Calculations on the third transition state in the aqueous cleavage of the W-O bond of WO2(OH)-OWO2OH (a cluster model of WO3) by HF2⁻ with NH4⁺ (3 further explicit waters, etchant at 1 mol/L, its parts already together, a path on which the metal first binds the new group; at this point: W-O breaks) with B3LYP-D4/C-PCM yield a r(W–O_leaving) of 3.325 Å and a modulus of the imaginary frequency ω_i of 45 cm⁻¹.

With harmonic transition-state theory on r²SCAN+rVV10//rev-vdW-DF2, we obtain for bond scission in SiH2F2* yielding SiHF2* + H* on hexagonal MoSi2(10-11) terminated by Si atoms (remark: the same calculation in rev-vdW-DF2 missed its lab check on barriers; the surface itself rearranges; a pose with a barely broken bond is lower; the saddle is mainly another motion than the bond's breaking) a 300 °C reverse rate constant per site at unit coverages, log10(k/s⁻¹) of 2.2.